Calculated properties

alpha-germanium selenide (space group Pnma) | rev-vdW-DF2 | formation energy -0.2 eV per atom; vs measured: formation enthalpy = -50.3 kJ/mol (298.15 K)